Ti2TaBi in P4/mmm / HSE12s / bulk modulus 142 GPa
TiHf2Ga in P4/mmm / PET-OMat-S (machine-learned potential) / bulk modulus 106 GPa
TaRu2 in Cmmm / PET-OMat-S (machine-learned potential) / bulk modulus 252 GPa
Ta2MoCN2 in Pm / GGA-PBEsol / bulk modulus 316 GPa
AgInSTe in I212121 / GGA-PBEsol / bulk modulus 50 GPa
Ir2Si in Fm-3m / GGA-PBEsol / bulk modulus 278 GPa
Ba2Zn2SiAl in P-6m2 / PET-MAD-S 1.6 (machine-learned potential) / bulk modulus 38 GPa
Ti3Fe6InGa2 in Immm / PET-OMat-S (machine-learned potential) / bulk modulus 150 GPa
BaIrAs2 in R-3m / SevenNet-0 (machine-learned potential) (remark: doubtful: it relaxed to a cell whose proportions differ from the given one's by over 8%) / bulk modulus 83 GPa
VWSi2C4 in P3m1 / PET-OMAD-S (machine-learned potential) / bulk modulus 219 GPa
ordered Ti0.5Zr0.5GeSi in F222 / GGA-PBEsol / bulk modulus 134 GPa
ordered Hf0.5Ti0.5Al in P4/mmm / optB88-vdW / bulk modulus 109 GPa
NiCo2Sn2 in P3m1 / HSE06 hybrid DFT / bulk modulus 155 GPa
diamond-cubic Ge in Fd-3m / PET-OMAD-S (machine-learned potential) / bulk modulus 63 GPa; vs experiment: bulk modulus = 75 GPa (diamond, single crystal, adiabatic)
ordered Sr0.75Ca0.25H2 in I4/mmm / GGA-PBEsol / bulk modulus 40 GPa
ordered CsYMg0.5Cd0.5Se3 in Amm2 / PET-MAD-S 1.6 (machine-learned potential) / bulk modulus 24 GPa